- Cs2LiInBi2 (Ibam): r²SCAN+rVV10 volume 38.1 Å3/atom
- BaMg$_{2}$H$_{6}$ (P4/mmm, No. 123): DFT-r2SCAN volume 13.8 Å3/atom